First-principles data

r2SCAN+rVV10 shifted to the HSE06 gap run on Rb3Fe2Se4 (rubidium iron selenide) in Pnma finished: zero-frequency electronic refractive index = 2.17, high-frequency relative permittivity = 4.72, optical constant n at 589 nm = 2.38, Δn (long-wavelength limit) = 0.239, birefringence value (Δn) at λ = 589 nm = 0.413, E_onset (direct absorption, α = 1/μm) = 2.52 eV
r2SCAN+U shifted to the HSE06 gap run on HgMnO3 in P-1 finished: zero-frequency electronic refractive index = 2.61, high-frequency relative permittivity = 6.82, optical constant n at 589 nm = 2.86, Δn (long-wavelength limit) = 0.078, birefringence value (Δn) at λ = 589 nm = 0.091, E_onset (direct absorption, α = 1/μm) = 2.67 eV
r2SCAN+rVV10 shifted to the HSE06 gap run on CsRb3H4 (cesium rubidium hydride) in I4/mmm finished: zero-frequency electronic refractive index = 1.64, high-frequency relative permittivity = 2.69, optical constant n at 589 nm = 1.69, Δn (long-wavelength limit) = 0.002, birefringence value (Δn) at λ = 589 nm = 0.002, Abbe value = 16
r2SCAN+U shifted to the HSE06 gap run on tavorite LiMn(PO4)(OH) finished: zero-frequency electronic refractive index = 1.81, high-frequency relative permittivity = 3.26, optical constant n at 589 nm = 1.86, Δn (long-wavelength limit) = 0.213, birefringence value (Δn) at λ = 589 nm = 0.258, E_onset (direct absorption, α = 1/μm) = 3.15 eV
r2SCAN+U+rVV10 shifted to the HSE06 gap run on Rb2MoI2Cl4 in I4/mmm finished: zero-frequency electronic refractive index = 1.99, high-frequency relative permittivity = 3.97, optical constant n at 589 nm = 2.10, Δn (long-wavelength limit) = 0.098, birefringence value (Δn) at λ = 589 nm = 0.132, E_onset (direct absorption, α = 1/μm) = 2.99 eV
r2SCAN+U shifted to the HSE06 gap run on ZnCrRhO4 (zinc chromium rhodium oxide) in Imma finished: zero-frequency electronic refractive index = 2.25, high-frequency relative permittivity = 5.07, optical constant n at 589 nm = 2.33, Δn (long-wavelength limit) = 0.052, birefringence value (Δn) at λ = 589 nm = 0.055, Abbe value = 20
r2SCAN shifted to the HSE06 gap run on GaBF4 in Pnma finished: zero-frequency electronic refractive index = 1.56, high-frequency relative permittivity = 2.42, optical constant n at 589 nm = 1.58, Δn (long-wavelength limit) = 0.010, birefringence value (Δn) at λ = 589 nm = 0.012, Abbe value = 35
r2SCAN+rVV10 shifted to the HSE06 gap run on RaSr2S3 (radium strontium sulfide) in P-3m1 finished: zero-frequency electronic refractive index = 2.09, high-frequency relative permittivity = 4.36, optical constant n at 589 nm = 2.17, Δn (long-wavelength limit) = 0.010, birefringence value (Δn) at λ = 589 nm = 0.014, Abbe value = 17
r2SCAN+rVV10 shifted to the HSE06 gap run on C13H10ClN3O3 in P-1 finished: zero-frequency electronic refractive index = 1.84, high-frequency relative permittivity = 3.38, optical constant n at 589 nm = 1.90, Δn (long-wavelength limit) = 0.346, birefringence value (Δn) at λ = 589 nm = 0.394, Abbe value = 17
r2SCAN+U shifted to the HSE06 gap run on CsU(AsO4)2 in P-3m1 finished: zero-frequency electronic refractive index = 1.69, high-frequency relative permittivity = 2.85, optical constant n at 589 nm = 1.72, Δn (long-wavelength limit) = 0.049, birefringence value (Δn) at λ = 589 nm = 0.053, Abbe value = 31
r2SCAN+rVV10 shifted to the HSE06 gap run on C12H21NO2 in Cc finished: zero-frequency electronic refractive index = 1.61, high-frequency relative permittivity = 2.59, optical constant n at 589 nm = 1.62, Δn (long-wavelength limit) = 0.071, birefringence value (Δn) at λ = 589 nm = 0.074, Abbe value = 68
r2SCAN+rVV10 shifted to the HSE06 gap run on Cs3CeSc2S6 (cesium cerium scandium sulfide) in C2/m finished: zero-frequency electronic refractive index = 2.09, high-frequency relative permittivity = 4.37, optical constant n at 589 nm = 2.16, Δn (long-wavelength limit) = 0.065, birefringence value (Δn) at λ = 589 nm = 0.081, E_onset (direct absorption, α = 1/μm) = 2.59 eV